DFT results

We ran r²SCAN on Zr<sub>Sc</sub><sup>×</sup> (9-fold site) in Sc<sub>2</sub>Zr<sub>2</sub>BiAs [No. 107] (supercell size: 30 atoms, reference: pure elements) and found that its energy of formation is 0.21 eV.